compound  space group  case  functional  result
InGaB₂As₄  P1, triclinic  -  HSE  calculated band gap 0.87 eV
Hf₂SnS₄Se₂  P3m1, trigonal  biaxially strained by +0.75% in the (0001) plane  SevenNet-l3i5+D3(BJ) (machine-learned potential)  volume 23.1 Å³/atom
HfTaS₂Se₂  -  free-standing 2D crystal, in-plane strain: +4.8%, biaxial  r²SCAN  work function 5.03 eV
C10H8BI2N2  P-1  -  r2SCAN+D3(BJ)  bulk modulus 10 GPa
HfV₅  Cmmm, orthorhombic  -  GGA-PBEsol  volume 14.3 Å³/atom
TaNbMn₂Ni₄  P4/mmm, tetragonal  +1% uniaxial strain parallel to [001]  TM  density of states within about 0.2 eV of the Fermi level 0.678 states/eV per atom; spin polarisation near the Fermi level -42.13 %; largest spin moment on one atom 2.489 μB
CuNiO₂  C2/c, monoclinic  -  GGA-PBEsol  volume 10.1 Å³/atom
zirconium monogermanide (ZrGe)  Pnma, orthorhombic  external pressure of 8 GPa  optB86b-vdW  density of states within about 0.2 eV of the Fermi level 0.227 states/eV per atom
In₂PbMnCl₆  R3̄, rhombohedral  -  r²SCAN  hole mass (harmonic mean over directions) 0.671 m_e; largest spin moment on one atom 4.506 μB
In₄Al₂Sb₃As₃  P4̄m2, tetragonal  -  r2SCANh  volume 29.5 Å³/atom
SnSeTe  Immm, orthorhombic  external pressure of 4.5 GPa  rVV10  volume 31.1 Å³/atom
Ir₅Co  Amm2, orthorhombic  magnetic ordering: 90° spiral  GGA-PBEsol  mean distance to the nearest neighbour 2.649 Å